Calculated properties

Crystal & System & Functional & Remark & Optical permittivity along a & Optical permittivity along b & Optical permittivity along c \\
\hline
anatase TiO2 with 1 Mg for Ti and 2 Sb for Ti in 8 formula units & lowest arrangement found, stress-free, space group P2, the ideal anatase cell's axes a ≤ b & DFT (LDA) & the same calculation in PBEsol on the r2SCAN+rVV10 structure missed its lab check & 5.35 & 5.35 & 5.16 \\
sulfur-alloyed rutile TiO2 containing 1 S in place of O per 8 formula units & stress-free, space group Cm, the ideal rutile cell's axes a ≤ b & DFT (PBEsol) & the same calculation in PBEsol on the r2SCAN+rVV10 structure missed its lab check & 7.18 & 7.14 & 9.14 \\